Calculated properties

| compound | symmetry | method | remark | ΔEf [eV per atom] |
|---|---|---|---|---|
| HfSc3Ir2 | Fmm2, no. 42 | LDA | doubtful: it includes the strain energy of another functional's geometry | -0.7 |
| WIrRh2 | Cmcm | PBEsol | - | -0.3 |
| SnPbSeTe | Pmm2, no. 25 | MS1 | - | -0.3 |
| LaCuO2 | Pmma, no. 51 | LDA | - | -2.2 |
| SrPt3Ga2 | P6/mmm | SCAN | - | -1.0 |
| Mg3Sb2O8 | R-3m, no. 166 | SevenNet-l3i5 (machine-learned potential) | - | -1.9 |
| Al2In2PAsSb2 | Fmm2, no. 42 | r2SCAN | - | -0.3 |
| PbGeSi4 | Imm2, no. 44 | WC | doubtful: it includes the strain energy of another functional's geometry | 0.2 |
| Pb2Si | P3m1, no. 156 | MS0 | - | 0.4 |
| Zr2TiMo3N6 | P312 | r2SCAN+SOC | - | -1.0 |
| Zr7Mo | P4/mmm, no. 123 | HSE06 | - | 0.2 |
| Ru3ZrSi2 | P-3m1, no. 164 | LDA | - | -0.7 |
| Ba3LaN4 | I4/mmm | HSE06 | doubtful: it includes the strain energy of another functional's geometry | -0.2 |
| KVBrCl5 | Imm2, no. 44 | SCAN | doubtful: it includes the strain energy of another functional's geometry | -1.4 |
| MnNi3S4 | P-43m, no. 215 | MACE-MPA-0 (machine-learned potential) | - | -0.5 |
| HfZrP2S2 | Imm2, no. 44 | r2SCAN | - | -1.5 |
| La2RhAu | R3m | LAK | - | -0.9 |
| NaTaOCl4 | C2 | HSE06+D3(BJ) | - | -1.9 |
| TiVCr4 | F-43m | r2SCAN | - | 0.1 |
| Cd2MgS2Te | Imm2, no. 44 | PBEsol | - | -0.7 |
| YInSc2Te2 | P4mm, no. 99 | r2SCAN | - | -0.7 |
| Ag3Sn4 | R-3m, no. 166 | PBEsol | - | 0.0 |
| AlSbSiSe | P3m1, no. 156 | r2SCAN+D4 | - | -0.3 |
| MoPtZn | P4mm, no. 99 | HSE06 | - | -0.2 |
| Y4Sc2WO12 | P1 | WC | doubtful: it includes the strain energy of another functional's geometry | -3.4 |
| SnSTe | F-43m, no. 216 | vdW-DF-C09 | doubtful: it includes the strain energy of another functional's geometry | -0.4 |
| CdHg2ZnS4 | R3m, no. 160 | r2SCAN+rVV10 | - | -0.6 |
| RhPtIrAl3 | P4mm, no. 99 | PBEsol | - | -1.0 |
| ZrTi3Si4 | Pm, no. 6 | WC | - | -0.9 |
| ThTl2F6 | P-62m, no. 189 | r2SCAN | - | -3.4 |
| BaRu2C2 | I4/mmm, no. 139 | MS1 | - | 0.2 |
| Ti4C2SbP | P-6m2, no. 187 | PBEsol | - | -1.0 |